Simulation summary

Within SevenNet-0 (machine-learned potential), SnZrSrBaO₆ (Pmmm, orthorhombic) is found to have a volume per atom of 14.7 Å³ per atom.

Within PBE+D3(BJ), AuAgBr₂ (P3m1, trigonal) is found to have a volume per atom of 26.4 Å³ per atom.

Within r2SCAN meta-GGA, SbAsV₂O₈ (P1, triclinic) is found to have a volume per atom of 12.0 Å³ per atom.

Within PET-OMat-S (machine-learned potential), L12 NiAu₃ (at a pressure of 2 GPa) is found to have a volume per atom of 15.9 Å³ per atom.

ordered Sn₀.₁₂₅Ge₀.₁₂₅Si₀.₇₅ (P4̄2m, tetragonal) was studied in DFT (PBE), where its volume per atom equals 22.5 Å³ per atom.

ordered In₀.₅Al₀.₅Sb (Cm, monoclinic) (-2% uniaxial strain parallel to [001]) was studied in DFT (PBEsol), where its volume per atom equals 31.6 Å³ per atom.

BST50 (BaSrTi₂O₆) (I4mm, tetragonal) was studied in DFT (PBEsol), where its volume per atom equals 12.2 Å³ per atom.

AlInPAs (Pmm2, orthorhombic) (at a pressure of 0.5 GPa) was studied in PET-OMat-S+D3(BJ) (machine-learned potential), where its volume per atom equals 23.8 Å³ per atom.